Computed values

crystal; symmetry; method; surface energy [J/m2]
(001) RbTiF4 surface; P4/nmm; r2SCAN meta-GGA; 0.41